Computed values

1. Ga5N2P2As (R3m): MACE-MPA-0 (machine-learned potential) (remark: without LO-TO splitting) highest Γ-point phonon frequency 540 cm⁻¹